## TaNbC2 in P4/mmm, (110) surface, 4.4 Å film
DFT (r2SCAN) results
remark: doubtful: it includes the strain energy of another functional's geometry
E$_{surf}$: 1.70 J m-2

## Co2 Fe1 Se4 in C2/m, (001) facet, 10.7-Å-thick slab
DFT-PBE results
E$_{surf}$: 0.93 J m-2

## Co1 Ir1 Si2 in P2$_1$, (100) facet, 13.7-Å-thick slab
revPBE results
remark: doubtful: it includes the strain energy of another functional's geometry
E$_{surf}$: 2.18 J m-2

## FeB-type TiSi in Pnma, (100) surface, 12.9 Å film
DFT-PBEsol results
E$_{surf}$: 2.60 J m-2

## C2 Ge1 Si2 Sn1 in I$\bar{4}$m2, (100) facet, 6.9-Å-thick slab
DFT-PBEsol results
E$_{surf}$: 1.34 J m-2

## trigonal BaSi2 in P-3m1, (11-20) surface, 6.1 Å film
DFT (LDA) results
remark: doubtful: it includes the strain energy of another functional's geometry
E$_{surf}$: 0.76 J m-2

## rock-salt AlN, (110) facet, 10.1-Å-thick slab
PBE+D4 results
remark: doubtful: it includes the strain energy of another functional's geometry
E$_{surf}$: 3.79 J m-2

## CrSi in P213, (001) surface, 11.4 Å film
PBE+rVV10L results
remark: doubtful: it includes the strain energy of another functional's geometry
E$_{surf}$: 2.53 J m-2

## B2 N1 P1 in P3m1, (11$\bar{2}$0) facet, 8.6-Å-thick slab
SCAN results
remark: doubtful: it includes the strain energy of another functional's geometry
E$_{surf}$: -0.07 J m-2

## Si2 Zr1 in Fddd, (110) facet, 6.6-Å-thick slab
DFT (r2SCAN) results
E$_{surf}$: 2.03 J m-2

## rock-salt TaC, (001) facet, 11.2-Å-thick slab
PET-MAD-S 1.6 (machine-learned potential) results
E$_{surf}$: 1.49 J m-2
lab value: TaC (phase not stated): mean surface energy = 1.29 J/m² (1373 K)

## O3-NaCoO$_2$, (11$\bar{2}$0) facet, 5.9-Å-thick slab
MACE-MPA-0 (machine-learned potential) results
E$_{surf}$: 0.92 J m-2

## ordered Hf$_{0.5}$Ti$_{0.5}$Ge in Amm2, (010) facet, 3.8-Å-thick slab
DFT-PBEsol results
E$_{surf}$: 1.88 J m-2

## hexagonal Gd$_2$O$_3$ in P$\bar{3}$m1, (0001) facet, 11.7-Å-thick slab
DFT-PBEsol results
E$_{surf}$: 0.86 J m-2

## Au2 O3 in Fdd2, (010) facet, 12.8-Å-thick slab
MACE-MPA-0+D3(BJ) (machine-learned potential) results
E$_{surf}$: 1.29 J m-2

## orthorhombic NiGe, (100) facet, 8.0-Å-thick slab
MACE-MPA-0 (machine-learned potential) results
E$_{surf}$: 1.57 J m-2